Formula; Space group; System; Functional; Remark; ΔE_seg (site adjacent to the fault plane, nearest position, negative = segregation favored) [eV]
germanium (Ge); P6₃/mmc, no. 194; Sb_Ge at the (0001) I3 (T2) stacking fault, net charge +1 e; HSE06 on r²SCAN geometries (VASP); not checked against measurements; 0.007